{"formula": "[Zn(C2O4)2(H2O)]²⁻(aq)", "case": "trigonal bipyramidal, singlet, ligand bound by 4 carboxyl O; ligand, in any protonation state: oxalate", "xc": "B3LYP-D4/C-PCM with no outer waters", "shortest distance from Zn to a coordinated carboxyl O atom [Å]": 2.031, "greatest interatomic distance between zinc and a carboxyl oxygen bonded to it [Å]": 2.065, "Zn–O_w bond distance [Å]": 2.096}